[r2SCAN+rVV10 on rescaled r2SCAN geometries] V2AlC (P63/mmc), Cl trapped at a vacancy of Al, Cl next to 3 V (remark: not checked against measurements): interstitial Cl–vacancy binding energy without zero-point correction (positive = attractive) = 3.84 eV, vacancy trap binding energy for the chlorine interstitial (attraction positive, r2SCAN ZPVE included) = 3.85 eV
[r2SCAN+rVV10 on rescaled r2SCAN geometries] Pd2 Si1 (P-62m, no. 189), Cl bound to the Pd vacancy, the lowest of the inequivalent Pd sites, Cl next to 6 Pd and 5 Si, host Si displaced off the lattice sites (remark: not checked against measurements): interstitial Cl–vacancy binding energy without zero-point correction (positive = attractive) = 1.42 eV, vacancy trap binding energy for the chlorine interstitial (attraction positive, r2SCAN ZPVE included) = 1.43 eV